Simulation summary

compound, case, theory, remark, "E(+2/0) − E_V, with E_V of In0.5Ga0.5As [eV]"
As on Ga's site near the interface of Al2O3 on cation-terminated In0.5Ga0.5As(001), "0.6 Å into the In0.5Ga0.5As from interface 1, the upper cation-terminated (001) face of In0.5Ga0.5As against Al2O3", HSE06, one site in one model; this method missed its lab check, 0.39